| compound | symmetry | case | functional | remark | result |
|---|---|---|---|---|---|
| Ti2Pt2SnSi | R3m | - | PBEsol on HSE06 bands+SOC | - | μh (300 K, directional average) 69.52 cm²/Vs; μh (⊥ c, 300 K) 93.77 cm²/Vs; c-axis μp at 300 K 21.03 cm²/Vs |
| macedonite (lead titanium oxide) | - | uniaxially strained by -0.75% along [110] | PBEsol on HSE06 bands+SOC | - | μh (300 K, directional average) 59.40 cm²/Vs; hole mobility along the stress direction at 300 K 73.63 cm²/Vs; average μh normal to the stress axis at 300 K 52.28 cm²/Vs |
| LiHfIrSn | F-43m | - | PBEsol on HSE06 bands+SOC | - | μh (300 K, directional average) 59.58 cm²/Vs |
| TeSe2 | C2 | under biaxial strain of -0.75% in the (010) plane | PBEsol on HSE06 bands+SOC | - | μh (300 K, directional average) 129.3 cm²/Vs; mean mobility of holes parallel to the strained plane at 300 K 169.5 cm²/Vs; μp normal to the strained plane at 300 K 49.05 cm²/Vs |
| Ga3P2As | I-4m2 | - | PBEsol on HSE06 bands+SOC | - | μh (300 K, directional average) 341.2 cm²/Vs; μh (⊥ c, 300 K) 358.7 cm²/Vs; c-axis μp at 300 K 306.3 cm²/Vs |
| SnSiGe2 | P-4m2 | under biaxial strain of -0.75% in the (001) plane | PBEsol on HSE06 bands+SOC | doubtful | μh (300 K, directional average) 3673 cm²/Vs; μp normal to the strained plane at 300 K 3307 cm²/Vs |
| ZrAuGa | F-43m | - | PBEsol on HSE06 bands+SOC | doubtful | μh (300 K, directional average) 71.03 cm²/Vs; hole mobility along the stress direction at 300 K 71.03 cm²/Vs; average μh normal to the stress axis at 300 K 71.03 cm²/Vs |
| Al2PSb | R3m | at 1 GPa | PBEsol on HSE06 bands+SOC | doubtful: the k-mesh, or the interpolation on it, may be too coarse | μh (300 K, directional average) 660.0 cm²/Vs; μh (⊥ c, 300 K) 923.6 cm²/Vs; c-axis μp at 300 K 132.7 cm²/Vs |